DFT results

Task: estimate the r²SCAN+rVV10//rev-vdW-DF2 result for the N,N'-dimethylacetamidinate detachment step Al(N(CH3)2)2(Me-amd)(ad) → Al(N(CH3)2)2(ad) + Me-amd(ad) on the Al/Rh-terminated (110) facet of RhAl (Me-amd: N,N'-dimethylacetamidinate) (remark: the same calculation in rev-vdW-DF2 missed its lab check; the barrier may be far too high, as the path may not begin at the reactant's lowest pose).
Answer: activation energy (Ea) relative to the adsorbed reactant state 0.44 eV and Ea,app (from the gas-phase reactant) -2.42 eV

Task: estimate the LAK on r²SCAN geometries result for a Zn atom (bonded to 5 O at 1.96 to 2.24 Å) in amorphous In-Ga-Zn oxide (In:Ga:Zn = 1:3:2) (defect-free, quenched sample 1) (remark: such values missed their lab check; a learned potential made the glass).
Answer: QCC C_Q for Zn-67 -20.4 MHz

Q: What does ωB97X-D3(BJ) give for gaseous Nb(SH)4 (name: tetrakis(sulfanyl)niobium)?
A: The Nb partial atomic charge (Hirshfeld) is 0.54 e, the Hirshfeld charge of each hydrosulphide ligand is -0.14 e, the Hirshfeld spin population on the Nb atom is 0.82, the lowest Hirshfeld spin population on one sulfanyl ligand is 0.04 and the highest Hirshfeld spin population on one sulfanyl ligand is 0.05.

Task: estimate the r²SCAN+rVV10 result for a 3-layer stack of WSi2N4 in AbBcBbA BcCaCcB CaAbAaC stacking (sites lettered from the bottom, anions in capitals) (remark: not checked against measurements).
Answer: Eb per interface 27.52 meV Å⁻², ΔV (top vacuum − bottom vacuum) 267.8 mV and out-of-plane 2D polarization (positive upward) 2.371 pC/m

Q: What does hybrid DFT (HSE06) give for w-AlN with 6.25% Si and 2.08% compensating vacancies on the cation sublattice (stress-free, one quasi-random Al44Si3N48 cell, single domain) (remark: not checked against measurements)?
A: The C11 is 396 GPa, the C12 is 136 GPa, the C13 is 106 GPa, the C33 is 370 GPa and the C44 is 119 GPa.

Q: What does r²SCAN+rVV10 give for a full inhibitor layer of acetylacetone (enol) (bound by Hacac → C5H7O2* + ½ H2) on bare (111) face of platinum (1.67 nm² cell, 2.4 molecules per nm²) (remark: this method missed its lab check on layers' densities and losses; the first product reacted further)?
A: The mean ΔE_rxn per molecule is -1.26 eV and the reaction energy for re-adsorption of the most weakly bound molecule is -1.03 eV.

Q: What does RPBE//r²SCAN+rVV10 give for the reaction H* + H* → H2(g) (recombinative desorption) at neighbouring atoms of two dimers in one row (Si-H and Si-H) on H-covered Si0.75Ge0.25(001)-(2×1) under −1.0% epitaxial strain, commensurate with Si (2.36 nm² cell) (remark: not checked against measurements; one random arrangement of the alloy)?
A: The ΔE_rxn (separated products) is 2.12 eV, the reaction energy ΔE before by-product desorption, products adsorbed is 2.14 eV and the product desorption energy is -0.03 eV.

Q: What does DFT (r2SCAN) give for migration of the W interstitial in monoclinic ZrO2 (path: the lowest for long-range travel along one line, charge +2) (remark: not checked against measurements)?
A: The Em is 2.91 eV.

Q: What does DFT (r2SCAN) give for a substitutional Pt atom (Pt_Si) in Si-I (in its lowest form at each charge) (remark: the spin is unsure)?
A: The charge-state -1 relaxation volume, Fermi level pinned to the valence band edge is -1.8 Å³, the relaxation volume in charge state -1 with the Fermi level at the conduction band minimum is 1.1 Å³, the min. slope of formation energy vs. (001) biaxial tensile strain across orientational variants of the defect, q = -1, EF = VBM is -104 meV/%, the largest (most positive) strain derivative of the formation energy among defect orientations, (001) biaxial tension, charge state -1, Fermi level at the valence band maximum is 73 meV/%, the rate of change of the formation energy with uniaxial-stress tensile strain along [110], q = -1, Fermi energy at the valence band edge, lowest value over orientations is -95 meV/% and the max. dE_f/dε over orientations (uniaxial stress ∥ [110], tensile ε > 0, q = -1, EF = E_VBM) is 34 meV/%.

Task: estimate the rev-vdW-DF2 result for the transition-state structure for C diffusing into the Nb(110) slab (1.6 C atoms/nm², between its most stable site up to 2.15 Å deep and that 2.15 to 4.3 Å deep).
Answer: C vib. freq. (fixed host, lower of 2 modes ⊥ to path) 602 cm-1 and vibrational wavenumber of C in the frozen host (upper of two modes normal to the path) 635 cm-1

Q: What does PBE0-D3(BJ) give for the gas-phase reaction Sn(NMe2)(OH)3 → Sn(NMe2)(OH)2 + OH (remark: not checked against measurements)?
A: The DH_298 (bond dissociation enthalpy) is 334.7 kJ mol⁻¹ and the reaction entropy at a temperature of 298 K and a pressure of 1 bar is 155 J/(mol K).

Task: estimate the r²SCAN-D4//PBE0-D3(BJ) result for the gas-phase reaction MoOBr3 + H2 → Mo(O)HBr2 + HBr (remark: not checked against measurements).
Answer: apparent enthalpy barrier of the single step at 298 K, relative to infinitely separated reactants 111.9 kJ mol⁻¹